Computed values

amorphous InGaZnO4 (cooled at 270 K/ps), Ga atom (bonded to 4 O; to 5 O without the defect; 2.34 Å from the defect) at an O vacancy (charge 0; the missing O was bonded to 1 In, 2 Ga and 1 Zn; nearest metals In at 1.2 Å, Ga at 1.7 Å, Ga at 2.3 Å, Zn at 2.6 Å and In at 3.6 Å) by DFT (r2SCAN) (remark: such values missed their lab check; a learned potential made the glass) => quadrupole coupling C_Q of ⁷¹Ga 22.1 MHz, field-gradient asymmetry η 0.86